{"compound": "hcp Tb", "space_group": "#194", "observed": "bulk modulus = 39.9 GPa", "method": "DFT (LDA)", "bulk modulus [GPa]": 46}